Calculated properties

compound & space group & system & theory & result \\
\hline
TaWTe4 & - & sheet & LDA & vacuum work function 5.17 eV \\
Ba2ZrSnO6 & P4/mmm & - & r2SCAN & CBM effective mass 0.40 m₀ \\
Ga$_{4}$TeSe$_{2}$S & P3m1 & under biaxial strain of -1.5% in the (0001) plane & LDA & atomic volume 23.8 Å^3/atom \\
ordered Si$_{0.5}$Sn$_{0.5}$ & Cm & under biaxial strain of -0.75% in the (001) plane & GFN1-xTB (tight binding) & total energy per atom referenced to zero strain 0.871 meV/atom; average of the two in-plane principal stresses (tension taken as positive) -0.626 GPa \\
InB2Sb3 & P3m1 & at 1.5 GPa & r2SCAN & average DOS within approximately ±0.2 eV of the Fermi level 0.365 states/eV per atom \\
ferroelectric orthorhombic ZrO$_{2}$ & - & under biaxial strain of -1.5% in the (001) plane, other dimensions fixed & rigid-ion Morse (force field) & total energy per atom referenced to zero strain 12.02 meV/atom; average of the two in-plane principal stresses (tension taken as positive) -11.67 GPa \\
LiNiAl$_{2}$ & Fm$\bar{3}$m & lattice fixed to that of LiIrAl$_{2}$ & WC & calculated bandgap energy 0.00 eV \\
AgCrP2Se6 & - & sheet, +2.4% uniaxial strain in its plane, at right angles to a shortest lattice vector & SevenNet-0 (machine-learned potential) & total energy per atom referenced to zero strain 1.458 meV/atom; 2D uniaxial stress σ (positive in tension) 0.553 N/m \\